Calculated properties

We ran PET-OMat-S (machine-learned potential) on Nb4Se3S5 (space group Cm) (remark: doubtful: it includes the strain energy of another functional's geometry) and found that its ΔE_f is -0.9 eV atom⁻¹.